Computed values

Compound & Case & Method & Remark & Binding energy before reaction (negative if bound) [eV] & Reaction energy ΔE, separated reactants → separated products [eV] & Energy change from the separated reactants to the separated products, at the energetically preferred site found [eV] \\
\hline
α-cristobalite SiO2(101) surface with a single-silanol density of 4.9 nm⁻² & reaction O-SiH2(NHtBu)* + NH3 → O-SiH2(NH2)* + tBuNH2 (co-reactant's ligand exchange; following O-H* + SiH2(NHtBu)2 → O-SiH2(NHtBu)* + tBuNH2; the grafted Si is bonded to one O of the surface), 1.63 nm² cell & RPBE//r2SCAN+rVV10 & not checked against measurements & -0.34 & 0.00 & -0.24 \\